Computed values

With PBEsol, we obtain for Sn4Rh4CaSr (Cmmm) (-1.5% uniaxial strain along [001]) a V/N of 21.5 Å³ per atom. Calculations on Ti3NbSb2P2 (P3m1) (+3% uniaxial strain along [0001]) with WC yield a near-Fermi-level density of states (DOS, window half-width ≈ 0.2 eV) of 0.462 states/eV per atom. With HSE06, we obtain for Cd2YAsO6 (R3) a theoretical direct band gap of 3.547 eV. With HSE06, we obtain for Ga3AlPAs3 (Amm2) (+1.5% biaxial strain in the (001) plane) a theoretical direct band gap of 1.531 eV, a ΔE vs. the undeformed cell of 3.914 meV atom⁻¹ and an average of the two in-plane principal stresses (tension taken as positive) of 1.842 GPa. With PBEsol, we obtain for Al5InAsSb5 (P3m1) an electron band mass of 0.07 m₀. With optB86b-vdW, we obtain for In4ZnP4S (R3m) (remark: doubtful: it includes the strain energy of another functional's geometry) a formation energy per atom of -0.30 eV/atom. With r2SCAN+D3(BJ), we obtain for In2Te2BrI (Cm) (remark: without LO-TO splitting) a highest optical phonon frequency at Γ of 233 cm⁻¹. Calculations on TiGa3InSb5 (R3m) with HSE06 yield a magnetic moment per atom of 0.10 μB per atom. With HSE06, we obtain for Ca2BaSeO6 (R-3) a maximum zone-centre phonon frequency ω_max of the modelled cell of 714.7 cm⁻¹ and an energy relative to the composition-weighted average of Ba3SeO6 and Ca3SeO6 in their R-3 forms of 91.81 meV atom⁻¹. With PET-OMAD-S (machine-learned potential), we obtain for Al2W5TiC4 (P3m1) a formation energy per atom of -0.11 eV/atom. With HISS, we obtain for Ta2O5 (Cmmm) a theoretical band gap of 4.48 eV. In experiments on Ta2O5 (phase not stated), the band gap is 4.2 eV (300 K). With r2SCAN, we obtain for V3InO6 (R3) a formation energy per atom of -2.39 eV/atom. With PBEsol, we obtain for Ga3Pd (Cmcm) (remark: doubtful: it relaxed to a cell whose proportions differ from the given one's by over 8%) a near-Fermi-level density of states (DOS, window half-width ≈ 0.2 eV) of 0.300 states/eV per atom. Calculations on Al4Ge (I4/m) with HSE06 yield a near-Fermi-level density of states (DOS, window half-width ≈ 0.2 eV) of 0.385 states/eV per atom. Calculations on HfZrMn2Fe2P4 (C222) with HSE06 yield a K0 of 236 GPa. Calculations on Ru4Sr2Si2AsP (Amm2) with r2SCAN yield a near-Fermi-level density of states (DOS, window half-width ≈ 0.4 eV) of 0.429 states/eV per atom, a maximum zone-centre phonon frequency ω_max of the modelled cell of 403.7 cm⁻¹ and an energy relative to the composition-weighted average of SrRu2SiP and SrRu2SiAs in their I4mm forms of -0.925 meV atom⁻¹.